| Crystal | System | Functional | Remark | Result |
|---|---|---|---|---|
| a-In–Ga–Zn–O with cation ratio In:Ga:Zn = 5:1:6 | O atom (bonded to 1 In and 3 Zn; 2.59 Å from the defect) at an O vacancy with one H 3.3 Å away (charge -1; as H on metal; the missing O was bonded to 2 In and 2 Zn; the metals nearest to the vacant site are In at 1.6 Å, Zn at 1.8 Å, Zn at 2.0 Å, Zn at 2.3 Å and Zn at 3.6 Å) | HSE06 on r2SCAN geometries | such values missed their lab check; a learned potential made the glass; it may ionize in a larger cell; metals trap two of the electrons, and in HSE06 such forms are almost never as stable as charge +1 | quadrupole coupling C_Q of ¹⁷O 2.51 MHz |
| amorphous In-Ga-Zn oxide (In:Ga:Zn = 10:1:1) | O atom (bonded to 4 In; 3.51 Å from the defect) at an O vacancy (charge +2; the missing O was bonded to 3 In and 1 Zn; nearest metals In at 2.0 Å, Zn at 2.2 Å, In at 2.2 Å, In at 2.9 Å and Zn at 3.1 Å) | HSE06 on r2SCAN geometries | such values missed their lab check; a learned potential made the glass; includes a lasting rearrangement of the glass | quadrupole coupling C_Q of ¹⁷O 2.43 MHz |
| amorphous Ga-Zn mixed oxide with a molar Ga-to-Zn ratio of 1:1 | O atom (bonded to 1 Ga and 2 Zn; 3.65 Å from the defect) at interstitial H (charge +1; as a hydroxyl; nearest metals Zn at 2.3 Å, Ga at 2.6 Å, Ga at 2.6 Å, Zn at 2.6 Å and Zn at 2.7 Å) | HSE06 on r2SCAN geometries | such values missed their lab check; a learned potential made the glass | quadrupole coupling C_Q of ¹⁷O 4.97 MHz |
| amorphous Ga-Zn mixed oxide with a molar Ga-to-Zn ratio of 1:2 | O atom (bonded to 1 Ga and 3 Zn at 1.86 to 2.11 Å), defect-free, melt-quenched sample 5 | HSE06 on r2SCAN geometries | such values missed their lab check; a learned potential made the glass; the sign means little, as η is near 1 | quadrupole coupling C_Q of ¹⁷O -2.33 MHz |
| amorphous In-Ga-Zn oxide (In:Ga:Zn = 1:4:1) | O atom (bonded to 2 In and 1 Ga; to 3 In and 1 Ga without the defect; 2.58 Å from the defect) at interstitial H (charge -1; as a hydroxyl; nearest metals Ga at 2.5 Å, Zn at 2.7 Å, In at 2.7 Å, Ga at 3.0 Å and In at 3.0 Å) | LAK on r2SCAN geometries | such values missed their lab check; a learned potential made the glass; it may ionize in a larger cell; metals trap two of the electrons, and in HSE06 such forms are almost never as stable as charge +1; includes a lasting rearrangement of the glass | quadrupole coupling C_Q of ¹⁷O 3.68 MHz |
| a-In–Ga–Zn–O with cation ratio In:Ga:Zn = 2:1:2 | O atom (neighbours Ga at 1.82 Å (which has 4 O), Zn at 2.02 Å (3 O), In at 2.31 Å (6 O), In at 2.42 Å (6 O); 3.15 Å from the defect) at an O vacancy holding one H (charge +1; as H on metal; the missing O was bonded to 3 In and 1 Zn; nearest metals In at 1.8 Å, Zn at 2.0 Å, In at 2.2 Å, Ga at 3.5 Å and Zn at 3.7 Å) | HSE06 on r2SCAN geometries | such values missed their lab check; a learned potential made the glass; includes a lasting rearrangement of the glass | quadrupole coupling C_Q of ¹⁷O -2.84 MHz; field-gradient asymmetry η 0.86 |
| amorphous In-Zn mixed oxide with a molar In-to-Zn ratio of 1:3 | O atom (bonded to 1 In and 3 Zn at 1.97 to 2.09 Å), defect-free, melt-quenched sample 7 | DFT (r2SCAN) | such values missed their lab check; a learned potential made the glass | quadrupole coupling C_Q of ¹⁷O 3.53 MHz; field-gradient asymmetry η 0.48 |
| amorphous In-Ga mixed oxide with a molar In-to-Ga ratio of 1:2 | O atom (bonded to 1 In and 2 Ga at 1.84 to 2.14 Å), defect-free, melt-quenched sample 4 | DFT (r2SCAN) | such values missed their lab check; a learned potential made the glass | quadrupole coupling C_Q of ¹⁷O 5.23 MHz; field-gradient asymmetry η 0.23 |
| amorphous In-Zn mixed oxide with a molar In-to-Zn ratio of 5:1 | O atom (bonded to 3 In; 3.69 Å from the defect) at an O vacancy holding one H (charge -1; as H on metal; the missing O was bonded to 4 In; nearest metals In at 1.9 Å, In at 2.0 Å, In at 2.3 Å, In at 2.9 Å and Zn at 3.7 Å) | LAK on r2SCAN geometries | such values missed their lab check; a learned potential made the glass; it may ionize in a larger cell; metals trap two of the electrons, and in HSE06 such forms are almost never as stable as charge +1 | quadrupole coupling C_Q of ¹⁷O 4.23 MHz |
| amorphous In2O3 | O atom (bonded to 3 In; 2.64 Å from the defect) at interstitial H (charge -1; as a hydroxyl; nearest metals In at 2.6 Å, In at 2.7 Å, In at 2.8 Å, In at 3.5 Å and In at 3.6 Å) | LAK on r2SCAN geometries | such values missed their lab check; a learned potential made the glass; the structure isn't a minimum in HSE06; it may ionize in a larger cell; metals trap two of the electrons, and in HSE06 such forms are almost never as stable as charge +1; includes a lasting rearrangement of the glass | quadrupole coupling C_Q of ¹⁷O 3.97 MHz |
| amorphous Ga2O3 | O atom (bonded to 3 Ga; 2.76 Å from the defect) at an O vacancy (charge +2; the missing O was bonded to 3 Ga; nearest metals Ga at 1.7 Å, Ga at 2.0 Å, Ga at 2.8 Å, Ga at 3.3 Å and Ga at 3.3 Å) | DFT (r2SCAN) | such values missed their lab check; a learned potential made the glass; includes a lasting rearrangement of the glass | quadrupole coupling C_Q of ¹⁷O 4.01 MHz; field-gradient asymmetry η 0.56 |
| amorphous In-Ga mixed oxide with a molar In-to-Ga ratio of 3:1 | O atom (bonded to 4 In at 2.11 to 2.19 Å), defect-free, melt-quenched sample 6 | HSE06 on r2SCAN geometries | such values missed their lab check; a learned potential made the glass | quadrupole coupling C_Q of ¹⁷O -1.92 MHz |